Relaxed structures from a DFT study of interstitial H near the interface of GeO2 on Ge(111)

They can include metastable forms and reference structures, such as a clean host or a free molecule. Learned potentials proposed many of the starting structures, and made any amorphous part.

A periodic cell (Ge238H9O128, net moment 1 μB), relaxed in HSE06:
375
Lattice="10.0349 10.4286 0 -14.0489 10.4286 0 0.332 0.7601 27.855" pbc="T T T"
Ge -9.847 10.623 0.836
Ge 2.19 10.645 0.793
Ge -7.859 14.112 0.814
Ge 4.185 14.108 0.82
Ge 2.103 3.621 0.948
Ge -7.934 7.211 0.881
Ge 4.111 7.224 0.862
Ge -0.125 0.303 0.994
Ge -0.01 7.152 0.967
Ge -2.126 10.728 0.999
Ge 0.089 14.041 0.97
Ge -2.008 17.578 0.99
Ge -1.949 3.749 1.127
Ge -3.951 14.174 1.147
Ge -3.872 7.27 1.202
Ge -5.911 10.66 1.172
Ge 6.127 10.672 1.195
Ge -5.869 17.697 1.215
Ge -12.013 9.558 1.486
Ge 0.033 9.561 1.476
Ge -5.936 6.026 1.631
Ge 2.102 6.026 1.59
Ge -9.881 12.956 1.64
Ge 0.095 16.442 1.612
Ge -7.943 16.462 1.616
Ge 2.161 12.958 1.652
Ge 0.075 2.585 1.827
Ge -7.94 9.462 1.811
Ge 4.088 9.476 1.79
Ge -5.948 13 1.861
Ge -1.934 13.006 1.854
Ge 6.096 13.01 1.878
Ge -1.929 6.037 1.972
Ge -3.953 9.53 2.047
Ge -3.928 16.462 1.987
Ge 8.091 9.532 2.051
Ge -11.954 9.553 4.041
Ge 0.079 9.553 4.043
Ge -5.93 6.031 4.133
Ge 2.091 6.043 4.085
Ge -9.91 12.985 4.126
Ge 2.131 12.988 4.141
Ge -7.937 16.465 4.114
Ge 0.082 16.454 4.103
Ge -7.928 9.513 4.246
Ge 4.102 9.526 4.23
Ge 0.099 2.584 4.258
Ge -5.944 13.027 4.29
Ge -1.913 13.009 4.285
Ge 6.099 13.034 4.307
Ge -1.918 6.045 4.38
Ge -3.93 9.532 4.433
Ge 8.124 9.536 4.437
Ge -3.912 16.473 4.391
Ge 4.1 4.889 4.935
Ge -9.971 8.35 4.941
Ge 2.065 8.367 4.947
Ge 6.087 8.331 5.05
Ge -11.925 11.84 4.981
Ge -7.939 11.84 5.041
Ge 0.117 11.838 4.993
Ge 2.093 15.317 4.963
Ge -3.963 4.919 5.113
Ge 0.132 4.901 5.05
Ge -5.953 8.32 5.08
Ge -1.873 8.397 5.081
Ge 4.102 11.845 5.052
Ge -3.93 11.881 5.109
Ge 8.122 11.889 5.103
Ge -5.968 15.347 5.083
Ge -1.874 15.323 5.092
Ge -3.86 18.829 5.079
Ge 4.096 4.899 7.402
Ge -9.954 8.35 7.417
Ge 2.077 8.379 7.428
Ge 2.086 15.329 7.435
Ge 0.121 4.902 7.488
Ge -5.952 8.352 7.528
Ge -1.905 8.399 7.536
Ge 6.094 8.361 7.493
Ge -11.933 11.854 7.457
Ge -7.931 11.861 7.481
Ge -3.931 11.885 7.537
Ge 0.105 11.854 7.469
Ge 4.109 11.866 7.497
Ge 8.122 11.893 7.532
Ge -1.89 15.326 7.541
Ge -5.957 15.36 7.523
Ge -3.875 18.836 7.527
Ge -3.956 4.923 7.561
Ge -9.928 10.667 8.219
Ge 0.097 0.305 8.318
Ge 2.123 3.749 8.298
Ge -1.907 3.789 8.315
Ge -7.964 7.2 8.314
Ge 0.096 7.216 8.287
Ge 4.077 7.201 8.26
Ge -5.93 10.691 8.303
Ge -1.916 10.729 8.32
Ge 2.11 10.7 8.27
Ge 6.121 10.692 8.285
Ge -7.968 14.188 8.284
Ge -3.941 14.208 8.32
Ge 0.122 14.168 8.337
Ge 4.059 14.183 8.328
Ge -1.888 17.647 8.336
Ge -5.914 17.693 8.303
Ge -3.934 7.242 8.371
Ge -9.904 10.68 10.644
Ge 0.08 7.225 10.717
Ge 4.096 7.199 10.713
Ge 2.13 10.718 10.715
Ge 6.133 10.707 10.732
Ge -7.958 14.22 10.729
Ge 0.089 0.33 10.772
Ge -1.91 3.805 10.76
Ge 2.11 3.799 10.765
Ge -7.951 7.21 10.79
Ge -3.96 7.244 10.845
Ge -5.92 10.707 10.754
Ge -1.924 10.754 10.772
Ge -3.963 14.221 10.765
Ge 0.126 14.187 10.813
Ge 4.039 14.187 10.786
Ge -5.906 17.719 10.755
Ge -1.884 17.66 10.784
Ge 0.112 9.559 11.424
Ge 4.127 9.516 11.481
Ge -11.924 9.592 11.464
Ge -9.942 12.99 11.461
Ge -5.987 13.034 11.534
Ge 6.092 13.052 11.46
Ge -7.909 16.542 11.545
Ge 0.108 2.661 11.578
Ge -1.921 6.116 11.611
Ge 2.077 6.124 11.613
Ge -7.917 9.543 11.555
Ge -3.915 9.582 11.64
Ge 8.132 9.593 11.646
Ge -1.936 13.099 11.556
Ge -3.914 16.542 11.573
Ge -5.978 6.051 11.688
Ge 2.091 12.977 11.713
Ge 0.099 16.506 11.682
H -9.918 12.723 12.993
Ge 0.119 9.524 13.821
Ge 4.156 9.512 13.91
Ge -11.903 9.633 13.873
Ge 6.105 13.093 13.868
Ge 0.149 2.703 14.029
Ge -7.908 9.567 14.01
Ge -6.064 13.058 13.971
Ge -1.963 13.141 13.998
Ge -7.91 16.485 13.998
Ge -3.946 16.549 14.016
Ge -1.944 6.103 14.068
Ge 2.088 6.137 14.09
Ge -3.907 9.596 14.118
Ge 8.128 9.605 14.144
Ge 4.091 4.756 14.158
Ge -6.013 6.002 14.189
Ge 2.069 12.903 14.237
Ge 0.056 16.532 14.173
Ge -0.09 11.762 14.734
Ge 4.241 11.781 14.739
Ge -4.009 11.994 14.7
Ge 8.114 12.018 14.702
Ge -3.831 18.888 14.737
Ge -3.925 4.9 14.817
Ge -1.83 8.446 14.759
Ge 6.114 8.36 14.844
Ge -9.947 8.511 14.764
Ge 2.128 8.517 14.792
Ge -5.915 15.346 14.772
Ge 0.071 5.008 14.896
Ge -5.887 8.366 14.879
Ge -1.989 15.436 14.939
Ge -12.107 11.79 15.04
Ge 1.96 15.213 15.041
Ge -7.892 11.774 15.095
Ge -10.023 13.148 15.536
H -3.782 4.75 16.327
O 4.825 11.21 16.33
H -5.811 15.339 16.29
O -0.712 11.496 16.392
O -4.208 12.481 16.405
O 7.938 12.539 16.397
O -1.371 8.599 16.493
O 2.101 8.928 16.541
O -10.054 8.991 16.503
O -12.998 11.343 16.526
O -3.469 18.891 16.499
O -5.499 8.255 16.632
O 6.172 8.288 16.632
O -7.214 10.945 16.553
O 1.711 14.828 16.765
O -10.162 14.06 17.067
O -7.976 7.268 17.175
Ge 0.203 5.328 17.33
Ge -1.239 10.117 17.333
Ge -1.779 15.786 17.391
Ge -3.468 20.361 17.428
O 3.814 6.919 17.453
O -7.808 16.035 17.608
O -5.773 5.612 17.741
Ge -9.516 7.881 17.735
O -7.374 13.346 17.715
Ge 5.501 7.173 17.785
Ge -6.345 7.258 17.784
O 8.909 10.239 17.848
O -0.583 17.004 17.763
O 1.145 3.976 17.946
O 1.007 6.755 17.906
Ge 2.36 7.81 17.864
O -2.858 10.426 17.916
Ge 8.128 11.798 17.948
O -1.391 5.522 18.029
Ge 4.942 11.713 17.978
Ge -3.861 11.843 17.972
O 4.269 13.316 17.994
O -0.882 14.399 18.03
Ge -6.986 11.693 18.104
Ge 0.848 14.336 18.184
O -3.187 16.293 18.288
Ge 2.76 3.563 18.391
O 1.204 12.66 18.516
O -0.067 10.023 18.619
O 6.544 11.641 18.639
O -5.388 11.467 18.734
Ge -7.226 14.786 18.663
O -11.228 12.315 18.798
O -3.043 13.111 18.829
Ge 4.741 14.76 18.822
O -2.417 20.176 18.809
O -0.905 2.434 18.885
O 4.038 10.564 18.883
O -5.529 14.947 18.958
O -3.583 4.326 19.065
O -3.486 7.153 19.23
Ge -2.523 5.69 19.323
O -9.295 8.512 19.32
O -8.139 11.165 19.273
O -5.445 17.764 19.285
O 5.778 7.719 19.412
O -6.189 7.867 19.405
Ge -4.51 16.284 19.398
O 2.484 8.412 19.483
Ge 0.472 11.431 19.518
O 1.411 15.322 19.526
O 3.304 4.623 19.668
Ge -11.864 11.063 19.808
Ge 3.088 9.898 20.152
Ge -8.948 9.961 20.205
O -7.989 14.602 20.217
Ge -4.663 7.907 20.28
Ge 7.293 7.939 20.269
O -4.258 9.579 20.418
O -0.89 11.95 20.448
Ge -2.288 12.969 20.394
O 4.032 14.744 20.411
Ge -0.396 2.357 20.545
O 7.442 9.654 20.451
O 1.749 10.919 20.578
O -10.488 10.567 20.742
O -13.175 11.62 20.794
O -1.94 5.669 20.944
Ge -9.557 14.876 20.92
Ge 2.39 15.018 20.927
O 0.243 3.892 21.041
O -1.756 14.501 20.991
O -4.062 16.119 21.058
O -3.575 12.297 21.359
O 8.216 12.314 21.429
O -7.985 9.611 21.594
O 4.023 9.639 21.581
O 0.592 6.607 21.718
Ge -4.084 10.682 21.743
O -1.518 17.171 21.715
O -4.846 7.042 21.793
Ge 7.702 10.693 21.815
O -6.836 17.445 21.761
Ge -0.524 5.246 21.862
O 4.576 5.893 21.874
O 1.806 13.664 21.853
Ge -2.575 15.763 21.891
O 2.481 16.419 21.948
O -9.964 13.542 21.965
O 0.28 9.435 22.581
O -2.742 9.996 22.625
O 9.078 9.966 22.605
O -5.571 10.757 22.632
O -1.908 19.905 22.677
Ge -6.177 6.599 22.834
Ge 5.892 6.561 22.806
O 6.262 10.794 22.772
Ge 0.885 7.825 22.913
Ge -1.208 18.332 22.958
Ge -8.134 9.015 23.219
Ge 3.938 9.005 23.2
H -0.905 4.908 23.282
O 2.569 7.927 23.291
O -9.556 8.016 23.314
H -2.863 15.368 23.316
O 0.032 12.158 23.412
H -5.412 11.057 23.536
O -11.95 12.241 23.453
Ge 1.32 13.328 23.482
O 5.297 7.99 23.592
Ge -10.623 13.361 23.556
O -6.783 8.008 23.655
H 6.482 11.018 23.686
O -5.675 5.391 24.029
Ge 0.051 10.503 23.95
Ge -12.029 10.597 24.01
O -7.67 15.805 24.03
O 2.813 4.434 24.2
O 0.712 14.787 24.224
O -0.07 7.389 24.315
Ge -2.856 9.76 24.325
Ge -4.922 20.213 24.313
O 4.003 10.231 24.447
O -8.068 10.288 24.416
O -2.109 17.818 24.364
O -3.344 8.118 24.538
O 2.63 12.731 24.483
O -5.261 18.539 24.555
O -9.411 12.779 24.677
O -3.414 20.758 24.949
O -1.305 10.151 24.964
O 7.925 10.836 25.015
O -4.028 10.876 24.971
O 1.317 10.254 25.125
O -10.765 10.289 25.172
Ge -9.263 11.158 25.333
Ge 2.787 11.166 25.271
O -2.081 3.096 25.737
Ge 2.942 5.059 25.819
Ge -5.876 5.436 25.774
Ge 0.423 6.743 25.835
O -4.083 13.525 25.763
Ge 0.902 15.431 25.826
Ge -7.866 15.893 25.774
O -0.147 5.1 25.935
O -2.826 5.768 25.87
O -4.818 16.186 25.897
O 0.158 17.001 25.944
Ge -1.568 17.163 25.86
O 2.149 6.601 25.953
Ge -3.585 7.314 26.043
O -2.136 15.52 25.966
Ge -5.545 17.747 26.056
O 4.535 5.533 26.279
O -5.277 6.99 26.307
O 2.51 15.863 26.273
O -7.246 17.442 26.29
Ge -3.92 11.901 26.372
Ge 8.092 11.908 26.378
Ge -1.714 4.598 26.563
Ge -3.704 15.02 26.589
O -7.215 14.696 26.887
O 4.841 14.688 26.894
O 2.379 3.966 27.049
O -8.885 11.27 27.011
O 3.115 11.403 26.95
O -0.141 7.776 27.097
O 0.34 14.366 27.079
O -2.114 18.211 27.116
O -0.404 1.339 27.188
H -7.619 8.112 27.217
H 4.431 8.14 27.2
O -2.38 11.752 27.182
O -3.132 8.369 27.336
O -5.335 11.426 27.263
O 6.676 11.476 27.286
O -5.105 18.798 27.356

A periodic cell (Ge238H9O128, charge -1), relaxed in HSE06:
375
Lattice="10.0349 10.4286 0 -14.0489 10.4286 0 0.332 0.7601 27.855" pbc="T T T"
Ge -9.847 10.625 0.838
Ge 2.192 10.645 0.792
Ge -7.86 14.109 0.813
Ge 4.184 14.11 0.818
Ge -7.936 7.21 0.878
Ge 4.112 7.221 0.868
Ge -0.121 0.302 0.993
Ge 2.102 3.621 0.955
Ge -0.009 7.154 0.972
Ge -2.126 10.727 0.997
Ge 0.09 14.033 0.96
Ge -2.012 17.572 0.99
Ge -1.946 3.75 1.129
Ge -3.952 14.174 1.148
Ge -3.87 7.268 1.208
Ge -5.914 10.657 1.169
Ge 6.13 10.673 1.192
Ge -5.872 17.696 1.216
Ge -12.012 9.554 1.483
Ge 0.034 9.562 1.479
Ge -5.937 6.027 1.634
Ge 2.102 6.026 1.6
Ge -9.881 12.956 1.646
Ge 0.094 16.431 1.599
Ge -7.943 16.457 1.625
Ge 2.162 12.957 1.653
Ge 0.076 2.583 1.833
Ge -7.941 9.46 1.812
Ge 4.091 9.476 1.789
Ge -5.949 12.998 1.861
Ge -1.934 13.004 1.852
Ge 6.096 13.012 1.877
Ge -1.926 6.036 1.981
Ge -3.954 9.53 2.047
Ge -3.932 16.46 1.996
Ge 8.093 9.533 2.05
Ge -11.951 9.55 4.036
Ge 0.08 9.556 4.045
Ge -5.93 6.034 4.137
Ge 2.093 6.042 4.096
Ge -9.91 12.982 4.131
Ge 2.132 12.989 4.142
Ge 0.08 16.444 4.086
Ge -7.937 16.463 4.123
Ge -7.933 9.513 4.245
Ge 4.105 9.528 4.229
Ge 0.103 2.583 4.264
Ge -5.948 13.025 4.292
Ge -1.915 13.011 4.285
Ge 6.102 13.037 4.307
Ge -1.91 6.044 4.391
Ge -3.933 9.534 4.433
Ge 8.126 9.538 4.436
Ge -3.921 16.47 4.402
Ge 4.1 4.886 4.946
Ge -9.973 8.335 4.925
Ge 2.067 8.37 4.948
Ge 6.089 8.333 5.05
Ge -11.924 11.836 4.986
Ge -7.94 11.838 5.049
Ge 0.116 11.842 4.993
Ge 2.091 15.319 4.963
Ge -3.962 4.921 5.115
Ge 0.139 4.897 5.069
Ge -5.956 8.325 5.082
Ge -1.875 8.402 5.08
Ge 4.104 11.847 5.052
Ge -3.932 11.883 5.11
Ge 8.124 11.891 5.105
Ge -5.976 15.34 5.105
Ge -1.876 15.325 5.094
Ge -3.858 18.83 5.079
Ge 4.096 4.9 7.415
Ge -9.956 8.339 7.39
Ge 2.08 8.385 7.428
Ge 2.088 15.336 7.437
Ge 0.142 4.889 7.512
Ge -5.958 8.362 7.53
Ge -1.907 8.403 7.533
Ge 6.098 8.365 7.493
Ge -11.9 11.822 7.459
Ge -7.965 11.833 7.486
Ge -3.939 11.886 7.539
Ge 0.103 11.861 7.47
Ge 4.114 11.87 7.496
Ge 8.13 11.895 7.534
Ge -1.897 15.333 7.545
Ge -3.869 18.841 7.527
Ge -3.951 4.929 7.563
Ge -5.98 15.346 7.553
Ge 0.108 0.314 8.323
Ge 2.15 3.717 8.318
Ge -1.903 3.791 8.316
Ge -7.97 7.206 8.313
Ge 0.097 7.22 8.277
Ge 4.081 7.208 8.261
Ge -9.929 10.61 8.27
Ge -5.941 10.702 8.31
Ge -1.919 10.736 8.32
Ge 2.11 10.708 8.266
Ge 6.126 10.698 8.284
Ge -7.999 14.156 8.315
Ge -3.945 14.207 8.325
Ge 0.119 14.176 8.335
Ge 4.061 14.188 8.325
Ge -5.908 17.695 8.298
Ge -1.882 17.653 8.338
Ge -3.938 7.252 8.368
Ge 4.104 7.216 10.714
Ge 0.055 7.28 10.701
Ge 2.133 10.736 10.712
Ge 6.143 10.726 10.732
Ge -9.893 11.024 10.666
Ge -5.877 17.771 10.747
Ge 0.133 0.339 10.78
Ge -1.903 3.815 10.759
Ge 2.095 3.847 10.788
Ge -7.953 7.26 10.79
Ge -3.964 7.259 10.842
Ge -5.95 10.705 10.765
Ge -1.94 10.782 10.775
Ge -3.974 14.242 10.771
Ge 0.124 14.207 10.811
Ge 4.042 14.207 10.784
Ge -7.95 14.257 10.768
Ge -1.873 17.718 10.788
Ge 0.101 9.601 11.42
Ge -11.816 9.673 11.414
Ge 4.133 9.534 11.474
Ge -8.013 9.613 11.502
Ge -5.99 13.037 11.545
Ge 6.094 13.07 11.456
Ge -7.86 16.597 11.523
Ge 0.115 2.671 11.581
Ge -1.923 6.132 11.597
Ge 2.037 6.186 11.579
Ge -3.928 9.598 11.637
Ge 8.157 9.634 11.641
Ge -1.942 13.125 11.555
Ge -3.897 16.571 11.561
Ge -5.989 6.075 11.675
Ge 2.091 12.995 11.703
Ge 0.103 16.533 11.658
Ge -9.949 13.649 12.039
H -9.941 12.388 12.968
Ge 0.13 9.528 13.816
Ge -11.891 9.662 13.835
Ge 4.164 9.522 13.903
Ge 6.116 13.105 13.864
Ge 0.169 2.708 14.031
Ge 4.104 4.708 14.045
Ge 2.109 6.137 14.046
Ge -7.914 9.594 13.963
Ge -6.075 13.068 13.982
Ge -1.959 13.156 13.999
Ge -7.91 16.496 13.972
Ge -3.94 16.569 14.005
Ge -1.937 6.115 14.051
Ge -3.912 9.606 14.118
Ge 8.133 9.613 14.139
Ge 0.071 16.557 14.145
Ge -6.008 6.02 14.177
Ge 2.074 12.914 14.226
Ge -9.943 8.538 14.746
Ge -1.828 8.457 14.745
Ge -0.086 11.769 14.727
Ge 4.248 11.793 14.728
Ge -4.011 12.008 14.693
Ge 8.128 12.028 14.699
Ge -3.812 18.912 14.717
Ge -3.92 4.916 14.805
Ge 6.118 8.359 14.835
Ge 2.142 8.505 14.779
Ge -5.912 15.365 14.76
Ge 0.086 5.025 14.865
Ge -5.91 8.388 14.866
Ge -1.97 15.465 14.918
Ge -12.073 11.805 15.049
Ge 1.962 15.226 15.022
Ge -7.915 11.78 15.104
Ge -10.011 13.206 15.558
H -3.776 4.77 16.316
O 4.824 11.224 16.325
H -5.816 15.371 16.279
O -0.704 11.5 16.39
O -4.202 12.483 16.404
O 7.943 12.55 16.396
O -1.358 8.599 16.48
O 2.108 8.916 16.532
O -10.05 8.997 16.493
O -12.995 11.359 16.523
O -3.462 18.908 16.486
O -5.561 8.267 16.632
O 6.159 8.3 16.628
O -7.232 10.946 16.562
O 1.698 14.821 16.746
O -10.131 14.075 17.117
O -8.028 7.209 17.202
Ge 0.203 5.344 17.298
Ge -1.234 10.116 17.321
Ge -1.782 15.828 17.368
Ge -3.458 20.375 17.418
O 3.815 6.905 17.458
O -7.782 16.051 17.621
O -5.781 5.613 17.729
Ge -9.544 7.897 17.743
O -7.332 13.364 17.702
Ge -6.385 7.249 17.777
Ge 5.502 7.178 17.78
O 1.139 3.979 17.903
O 1.008 6.752 17.925
Ge 2.363 7.803 17.858
O 8.923 10.255 17.86
O -2.855 10.415 17.904
Ge 8.136 11.811 17.945
O -0.703 17.106 17.883
O -1.396 5.529 17.996
Ge 4.949 11.717 17.973
Ge -3.856 11.834 17.962
O 4.26 13.315 18.008
O -0.881 14.449 18.022
Ge -6.98 11.706 18.101
Ge 0.845 14.343 18.172
O -3.284 16.218 18.172
Ge 2.743 3.581 18.393
O 1.185 12.666 18.509
O -0.071 10.024 18.616
O 6.55 11.647 18.635
O -5.381 11.461 18.727
Ge -7.238 14.788 18.679
O -11.25 12.335 18.809
O -3.026 13.094 18.822
Ge 4.74 14.768 18.814
O -2.409 20.182 18.803
O -0.912 2.452 18.896
O 4.048 10.564 18.878
O -3.584 4.334 19.052
O -5.564 14.944 19.083
O -3.484 7.16 19.215
Ge -2.519 5.696 19.296
O -9.256 8.558 19.306
O -8.124 11.222 19.302
O -5.459 17.775 19.256
O 5.766 7.734 19.409
O -6.201 7.851 19.401
Ge -4.517 16.299 19.377
O 2.488 8.415 19.476
Ge 0.468 11.431 19.513
O 1.419 15.324 19.516
O 3.236 4.642 19.693
Ge -11.871 11.07 19.808
Ge 3.092 9.9 20.142
Ge -8.942 10.002 20.205
O -8.055 14.57 20.199
Ge -4.669 7.901 20.262
Ge 7.287 7.938 20.257
O -4.275 9.576 20.41
Ge -2.288 12.961 20.392
O 4.04 14.766 20.409
O 7.441 9.651 20.458
O -0.885 11.949 20.458
Ge -0.4 2.356 20.552
O 1.754 10.926 20.566
O -10.49 10.587 20.742
O -13.188 11.608 20.798
O -1.927 5.676 20.915
Ge -9.604 14.879 20.92
Ge 2.395 15.03 20.92
O -1.759 14.498 20.98
O -3.996 16.228 21.021
O 0.244 3.884 21.062
O -3.575 12.291 21.359
O 8.212 12.311 21.438
O -7.99 9.637 21.6
O 4.021 9.651 21.578
O 0.599 6.606 21.72
Ge -4.092 10.677 21.735
O -1.437 17.152 21.731
O -6.841 17.427 21.74
O -4.841 7.038 21.779
Ge 7.707 10.687 21.821
O 1.819 13.672 21.846
Ge -0.527 5.252 21.855
O 4.562 5.892 21.878
Ge -2.547 15.782 21.873
O 2.481 16.428 21.947
O -10.005 13.543 21.967
O 0.285 9.437 22.572
O -2.752 9.983 22.615
O 9.087 9.963 22.609
O -5.573 10.764 22.632
O -1.88 19.895 22.68
Ge -6.171 6.607 22.826
Ge 5.89 6.555 22.796
O 6.268 10.784 22.781
Ge 0.89 7.828 22.911
Ge -1.171 18.326 22.971
Ge -8.113 9.037 23.223
Ge 3.945 9.008 23.193
H -0.931 4.931 23.272
O 2.575 7.93 23.288
H -2.875 15.385 23.289
O -9.526 8.028 23.351
O 0.042 12.163 23.4
H -5.404 11.061 23.535
O -11.97 12.227 23.471
Ge 1.33 13.332 23.473
O -6.758 8.027 23.642
O 5.305 7.992 23.577
Ge -10.65 13.357 23.561
H 6.491 11.009 23.695
Ge 0.057 10.508 23.938
O -5.672 5.398 24.023
Ge -12.023 10.579 24.018
O -7.67 15.803 24.023
O 2.783 4.428 24.206
O 0.719 14.789 24.217
O -0.065 7.403 24.315
Ge -2.854 9.761 24.317
Ge -4.919 20.203 24.316
O 4.008 10.229 24.446
O -8.05 10.308 24.423
O -2.095 17.812 24.361
O -3.33 8.116 24.54
O 2.638 12.731 24.474
O -5.276 18.533 24.554
O -9.424 12.784 24.672
O -1.303 10.164 24.948
O 7.937 10.84 25.012
O -4.026 10.874 24.965
O -3.404 20.719 24.957
O 1.32 10.257 25.116
O -10.753 10.286 25.177
Ge -9.257 11.167 25.335
Ge 2.791 11.167 25.267
O -2.074 3.098 25.736
Ge 2.931 5.058 25.822
Ge -5.873 5.443 25.77
Ge 0.423 6.751 25.835
O -4.09 13.519 25.763
Ge 0.906 15.427 25.822
Ge -7.871 15.886 25.768
O -0.148 5.108 25.927
O -2.829 5.765 25.872
O -4.821 16.182 25.894
Ge -1.573 17.151 25.862
O 2.149 6.605 25.952
Ge -3.58 7.315 26.046
O -2.142 15.508 25.954
O 0.152 16.991 25.953
Ge -5.553 17.74 26.058
O 4.529 5.525 26.267
O -5.274 6.997 26.3
O 2.511 15.875 26.261
O -7.253 17.436 26.287
Ge -3.921 11.895 26.371
Ge 8.099 11.911 26.378
Ge -1.711 4.6 26.565
Ge -3.709 15.015 26.59
O 3.115 11.405 26.946
O -7.22 14.692 26.883
O 4.837 14.692 26.889
O -8.88 11.289 27.011
O 2.371 3.969 27.054
O -0.141 7.78 27.1
O 0.353 14.35 27.067
O -2.131 18.192 27.117
O -0.396 1.34 27.184
H -7.613 8.115 27.214
H 4.432 8.131 27.205
O -2.38 11.747 27.177
O -3.126 8.366 27.341
O -5.336 11.417 27.259
O 6.681 11.478 27.281
O -5.112 18.793 27.354
